Simulation summary

Formula, Space group, Theory, Remark, Result, expt.
Co2AlGe2, P4/nmm, r²SCAN+rVV10, -, rise of the highest Raman-active line for 1% of linear compression 19.9 cm⁻¹, -
Sm2CuFeO6, P21/c, r²SCAN+U, -, energy of formation -2.6 eV/atom, -
FeCo2, P-3m1, DFT (r2SCAN), -, largest atomic moment 2.85 μB; magnetisation 2.22 T; size of the spin polarisation at Fermi level 63 %; lead of parallel spins over the best other order 141 meV per magnetic atom, -
YbMgB24C4(0 1 1) slab, Imm2, DFT (r2SCAN), may be polar, surface energy 3.0 J/m2, -
Al4GeAs3(1 0 0) slab, P-43m, DFT (r2SCAN), -, surface energy 0.8 J/m2, -
SiP, P42/m, DFT (r2SCAN), -, energy of formation -0.2 eV/atom, "SiP (Cmc21): formation enthalpy -62 kJ/mol (298 K, relative to white phosphorus)"
LiNi4Be3, Im-3m, DFT (r2SCAN), -, shear modulus 113 GPa; Young's modulus 278 GPa, -
ScMg8N2(01-13) slab, P-3m1, DFT (r2SCAN), -, work function 3.6 eV, -
RaSiO3, P-1, DD-r²SCANH with spin-orbit coupling, -, theoretical band gap 7.2 eV, -
SrI2·6H2O, P321, hybrid DFT (HSE06), -, theoretical least direct gap 4.49 eV, -
Tm7S9, R-3, DFT (r2SCAN), 4f moments left out, net moment 0.0 μB/atom, -
Sr3Ga2As4, C2/c, r²SCANh, -, volume 27 Å³/atom, -